| Formula | System | Method | Remark | Mg 2p3/2 CLS relative to the substrate component [eV] |
|---|---|---|---|---|
| bare MgO(100) | surface Mg atom (bonded to 5 O, and to F of the adsorbate; level with the adsorbate-free surface's top heavy atom) beside intact adsorbed XeF2, coverage 0.71 per nm² | PBEsol ΔSCF on r2SCAN+rVV10 geometries | its lab check passed, but had no case like this; at best metastable, as a reacted form is lower | 0.55 |